Simulation summary

According to RPBE on rescaled r2SCAN geometries, a Cl interstitial (Cl_i) in hexagonal TaB2 (P6/mmm, hexagonal) (1 bar Cl2 atmosphere, in the absence of compound formation) (remark: not checked against measurements; the real crystal is probably full of vacancies, unlike this ideal one; the small cell strains the interstitial, raising its energy) has a log₁₀ solubility of Cl (Cl/host atomic ratio) at 100 °C of -155.1, a log₁₀ solubility of Cl (Cl/host atomic ratio) at 400 °C of -88.3 and a log₁₀ solubility of Cl (Cl/host atomic ratio) at 800 °C of -57.3.